Simulation summary

first intermediate in the aqueous cleavage of the Si-N bond of Si(NH2)3-NHSiH3 (a cluster model of silicon nitride) by OH⁻ with N(CH3)4⁺, 3 further explicit waters, etchant at 1 mol/L, its parts already together, associative path; at this point: adduct by B3LYP-D4/C-PCM → Si-N distance (bond to the leaving group) 1.765 Å, Si-O distance (new bond) 1.827 Å, angle between the new bond and the bond to the leaving group 89 degrees
the first intermediate in the aqueous cleavage of the Si-N bond of Si(OSiH3)2(NH2)-NHSiH3 (a cluster model of silicon oxynitride) by water, 3 further explicit waters, in pure water, associative path; at this point: adduct by B3LYP-D4/C-PCM → Si-N distance (bond to the leaving group) 1.751 Å
second TS of Si-N bond scission by H3PO4 in aqueous solution (SiH(OH)2-NHSiH3 cluster model of silicon nitride), 3 further explicit waters, etchant at 1 mol/L, associative path; at this point: Si-N breaks by B3LYP-D4/C-PCM → Si-N distance (bond to the leaving group) 2.504 Å, magnitude of the imaginary frequency 95 cm-1
TS2 for Si–N bond cleavage in Si(NH2)2F–NHSiH3 (silicon nitride cluster model) by H2F3⁻ in water, 3 further explicit waters, etchant at 1 mol/L, associative path; at this point: H transfer by B3LYP-D4/C-PCM → Si-N distance (bond to the leaving group) 1.717 Å, magnitude of the imaginary frequency 834 cm-1
the first intermediate in the aqueous cleavage of the Si-N bond of Si(NH2)(OH)2-NHSiH3 (a cluster model of silicon nitride) by F⁻, 3 further explicit waters, etchant at 1 mol/L, associative path; at this point: adduct by B3LYP-D4/C-PCM → Si-N distance (bond to the leaving group) 1.747 Å, Si-F distance (new bond) 1.783 Å, angle between the new bond and the bond to the leaving group 88 degrees
TS3 for Si–N cleavage in Si(NHSiH3)3-NH2 (Si3N4 cluster model) by H3PO4 in water, 3 further explicit waters, etchant at 1 mol/L, associative path; at this point: Si-N breaks by B3LYP-D4/C-PCM → Si-N distance (bond to the leaving group) 2.880 Å, magnitude of the imaginary frequency 46 cm-1
first TS along the Si-N cleavage path for attack of H2SO4 on the silicon nitride model cluster Si(NH2)2F-NHSiH3 (solvent: water), 3 further explicit waters, etchant at 1 mol/L, its parts already together, associative path; at this point: Si-O forms by B3LYP-D4/C-PCM → Si-N distance (bond to the leaving group) 1.683 Å, magnitude of the imaginary frequency 59 cm-1, Si-O distance (forming bond) 2.958 Å, angle between the forming bond and the bond to the leaving group 80 degrees
the second intermediate in the aqueous cleavage of the Si-N bond of SiH(NH2)2-NHSiH3 (a cluster model of hydrogen-rich nitride or polysilazane) by HF, 3 further explicit waters, etchant at 1 mol/L, associative path; at this point: adduct by B3LYP-D4/C-PCM → Si-N distance (bond to the leaving group) 1.719 Å, Si-F distance (new bond) 1.713 Å, angle between the new bond and the bond to the leaving group 92 degrees